Computed values

Compound  System  Method  Remark  Result
substitution step from [NbO(OH)3(H2O)2] + NH2OH to [NbO(NH2OH)(OH)3(H2O)] + H2O in water  ligand, in any protonation state: hydroxylamine  PBE0-D3(BJ)/SMD//B3LYP-D4 with 12 explicit outer waters  not checked against measurements, and ωB97M-V/SMD's mean absolute error on binding constants is 1.8 log units  log10(K_eq) at T = 25 °C 5.1
process PO2Cl(g) + e⁻ → PO2(g) + Cl⁺(g) + 2e⁻  -  r2SCAN-D4//ωB97X-D3(BJ)  not checked against measurements  E_th (thermochemical, 0 K) 16.46 eV
Cl on a grain-boundary Al site in L12 Al3Sc (Σ11 symmetric tilt, plane (113), axis [1-10])  solute coverage of one atom per 1.11 nm²  PBEsol  not checked against measurements  E_seg,min (from a substitutional site in bulk Al3Sc, negative if bound) -1.31 eV
the reaction C2H5* → C2H4* + H* on Co/Si-terminated CoSi(100)  -  harmonic transition-state theory on RPBE//rev-vdW-DF2  -  log10 of the forward rate coefficient in s⁻¹ at 200 °C 5.9; log10 of the forward rate coefficient in s⁻¹ at 300 °C 7.2; log10 of the forward rate coefficient in s⁻¹ at 400 °C 8.1; log10 of the reverse reaction rate per site in s⁻¹ at unit coverages and 300 °C 7.4
O-deficient orthorhombic Pca2_1 Hf0.5Zr0.5O2 with uncompensated vacancies on 1.56% of the O sites  σ = 0, Hf16Zr16O63 SQS (one configuration), lowest path found for P reversal of 32 f.u., no constraint on the path  HSE06 on r2SCAN+rVV10 geometries  not checked against measurements; the saddle is unconfirmed; a path that begins at a vacancy wasn't tried  polarization reversal barrier 66.5 meV per formula unit
gas-phase reaction SiCl3(NHEt) → SiHCl3 + HN=CHMe  -  r2SCAN-D4//PBE0-D3(BJ)  not checked against measurements  H_TS − H_reactants at 298 K, single step 278.6 kJ mol⁻¹
gas-phase dissociative electron attachment e⁻ + GaMe2F → GaMeF⁻ + CH3  -  CCSD(T)//ωB97X-D3(BJ)  not checked against measurements  E_th (thermochemical, 0 K) 1.57 eV
the reaction C2H5* + O* → C2H4* + OH* on Pt(111)  -  RPBE//rev-vdW-DF2  not checked against measurements  energy of reaction with all species adsorbed separately -0.16 eV
polar orthorhombic (Pca21) Hf0.5Zr0.5O2 with Y on 6.25% of the cation sites and compensating vacancies on 1.56% of the O sites  (001) film at -2% biaxial strain, one quasi-random Hf15Zr15Y2O63 cell, uniform polarization reversal with the polar and spacer layers swapping roles  PBEsol  the same calculation in r2SCAN+rVV10 missed its lab check; real films switch at far lower fields  homogeneous-switching coercive field from the path's steepest slope, forward 10.1 MV/cm; intrinsic coercive field from the maximum slope of the switching path, backward 7.5 MV/cm
gas-phase silylation reaction SiH(CH3)3 + SiH4 → CH3Si(CH3)2SiH3 + H2  -  PW6B95-D3(BJ)//ωB97X-D3(BJ)  not checked against measurements  ΔH_rxn at 298 K 13.9 kJ mol⁻¹
F-decorated Σ5 (310)[001] symmetric tilt GB in face-centred cubic Ir  replacing Ir, 4.28 solute atoms per nm²  PBEsol+SOC + Landauer transport  the same calculation in r2SCAN missed its lab check on pure metals' clean boundaries; the solute changed the boundary's structure; the functionals differ widely on the added resistance; may not be converged  added area-specific resistance vs. the undoped boundary 0.015 fΩ m²; specific resistance (resistance × area) 0.841 fΩ m²; electron reflection coefficient R (mean) 62.1 %; Landauer conductance per unit area 0.7385 ×10¹⁵ S/m²
[In(OH)3-OSi(OH)3]⁻ + OH⁻ reaction (In–O bond cleavage, aqueous, cluster model of In silicate)  3 more waters included explicitly, 1 mol dm⁻³ etchant, proceeds by hydrolysis  ωB97M-V/C-PCM//B3LYP-D4  this method missed its lab check; the change with temperature is unreliable; continuum solvation is poor at so high a charge; the metal has fewer neighbors than in many solids, so may react far more easily than its film; the metal may hold too few waters; ωB97M-V's barriers on metals are below measured ones; forms with a further bridge, which can be much lower, were left out  log10 of the reaction rate per bond in 1/s from the Eyring equation at 80 °C with 1 M etchant 7.5